{"formula": "IrNiSi2Ti2", "sg": "P2_1/m", "xc": "r²SCAN", "volume [Å³ per atom]": 13.7}
{"formula": "InGaSb2", "sg": "P3m1", "xc": "PET-MAD-S 1.6 (machine-learned potential)", "bulk modulus B_0 [GPa]": 44}
{"formula": "Co2La3", "sg": "R-3", "xc": "GGA-PBEsol", "electronic density of states near the Fermi level (within about 0.4 eV) [states/eV per atom]": 1.012}
{"formula": "CuGaSSe", "sg": "I2_12_12_1", "xc": "GGA-PBEsol", "unit-cell edge length a [Å]": 5.427, "cell length b [Å]": 5.458, "c-axis lattice parameter [Å]": 10.85, "density [g/cc]": 5.049, "⟨d_NN⟩ [Å]": 2.318}
{"formula": "Al2InSb3", "sg": "I-4m2", "xc": "PBE0@PBE", "calculated min. direct gap [eV]": 2.063}
{"formula": "HfN5Ti2Zr2", "sg": "R3m", "case": "biaxial ε_∥ = +0.75%, (0001) plane", "xc": "GGA-PBEsol", "strain perpendicular to the (0001) plane [%]": -0.598}
{"formula": "InSb3Se6", "case": "sheet", "xc": "r²SCAN", "remark": "doubtful", "ionization energy [eV]": 5.35}
{"formula": "AgAu4La2Pb", "sg": "R-3m", "xc": "MACE-MPA-0 (machine-learned potential)", "shear modulus (VRH average) [GPa]": 11.78, "E_VRH [GPa]": 33.38, "elastic tensor component C11 [GPa]": 86.65, "elastic tensor component C12 [GPa]": 60.26, "elastic tensor component C13 [GPa]": 54.79, "elastic tensor component C33 [GPa]": 93.29}
{"formula": "HfGeO4 (hafnium germanate)", "sg": "P-4m2", "case": "at the lattice parameters of HfTiO4", "xc": "GGA-PBEsol", "calculated E_g [eV]": 0.84}
{"formula": "Cd2S3Se2Zn3", "sg": "R3m", "case": "(0001) plane strained biaxially by +1.6%, remaining dimensions unchanged", "xc": "WC", "CBM effective mass [m0]": 0.12}
{"formula": "BiSbTe2", "sg": "P3m1", "case": "-1.2% [1-100] uniaxial strain", "xc": "PBE+D3(BJ)", "calculated E_g [eV]": 0.00}
{"formula": "FeLa2MnSi2", "sg": "P-4m2", "xc": "LDA", "electronic density of states near the Fermi level (within about 0.2 eV) [states/eV per atom]": 1.155, "spin polarisation near the Fermi level [%]": -39.07, "largest local spin magnetic moment μ_spin [μB]": 1.175}